Simulation summary

Ga2AlAsSb2 [P3m1] was studied in SevenNet-l3i5 (machine-learned potential), where its elastic stiffness coefficient c44 equals 18.79 GPa, its polycrystalline Poisson's ratio ν (Hill average) equals 0.295, its H_V (empirical estimate) equals 3.032 GPa, its longitudinal wave velocity of the polycrystalline aggregate equals 3.783 km/s, its transverse wave speed c_T in a polycrystalline solid equals 2.041 km/s and its Debye characteristic temperature from elastic data equals 223.8 K.
Ta3W3Al2 [R32] was studied in PET-OMAD-S (machine-learned potential), where its elastic stiffness coefficient c44 equals 110.6 GPa.
Be2Pb2As3P [R3m] was studied in PET-OMAD-S (machine-learned potential), where its elastic stiffness coefficient c44 equals 21.47 GPa and its ω_max(Γ) of the simulation cell equals 481.2 cm⁻¹.
Within SevenNet-l3i5 (machine-learned potential), Al4P3As [R3m] is found to have an elastic stiffness coefficient c44 of 33.51 GPa, a polycrystalline Poisson's ratio ν (Hill average) of 0.295, a H_V (empirical estimate) of 5.861 GPa, a longitudinal wave velocity of the polycrystalline aggregate of 7.070 km/s, a transverse wave speed c_T in a polycrystalline solid of 3.809 km/s and a Debye characteristic temperature from elastic data of 456.0 K.
HfSnSiGeO8 [I-4] was studied in MACE-MPA-0 (machine-learned potential), where its elastic stiffness coefficient c44 equals 60.26 GPa, its ω_max(Γ) of the simulation cell equals 817.8 cm⁻¹, its excess enthalpy over a mechanical mixture of I-4 HfSnGe2O8 and I-4 HfSnSi2O8 equals 6.138 meV atom⁻¹, its polycrystalline Poisson's ratio ν (Hill average) equals 0.331, its longitudinal wave velocity of the polycrystalline aggregate equals 6.800 km/s and its transverse wave speed c_T in a polycrystalline solid equals 3.416 km/s.
Ba2SnTiO6 [P4/mmm] was studied in rigid-ion Morse (force field), where its elastic stiffness coefficient c44 equals 111.7 GPa.
Hf3ZrW2N6 [R3] was studied in SevenNet-0 (machine-learned potential), where its elastic stiffness coefficient c44 equals 84.33 GPa, its ω_max(Γ) of the simulation cell equals 597.5 cm⁻¹, its polycrystalline Poisson's ratio ν (Hill average) equals 0.314, its longitudinal wave velocity of the polycrystalline aggregate equals 5.365 km/s, its transverse wave speed c_T in a polycrystalline solid equals 2.794 km/s and its Debye characteristic temperature from elastic data equals 415.8 K.
Ti7C3N4 [R3m] was studied in MACE-MPA-0 (machine-learned potential), where its elastic stiffness coefficient c44 equals 207.5 GPa and its polycrystalline Poisson's ratio ν (Hill average) equals 0.215.